DFT results

crystal; space group; theory; calculated band gap E_g [eV]; expt.
Y6TeO12; R-3; HSE06; 4.75; -
La3Ag3As4; I-43d, #220; HSE06; 1.26; -
Rb4SrCl6; R-3c; HSE06; 6.40; -
SrCr10O15; Cmce; r2SCAN+U; 0.30; -
CuMg2InS4; I-42m, #121; r2SCAN+rVV10; 1.53; -
indium orthotantalate; Cmcm, #63; HSE06; 4.69; -
thortveitite-type In2Ge2O7; C2/m; evGW0; 4.80; band gap 4.43 eV
sodium triniobate; Ibam, #72; DD-r2SCANH with spin-orbit coupling; 4.22; -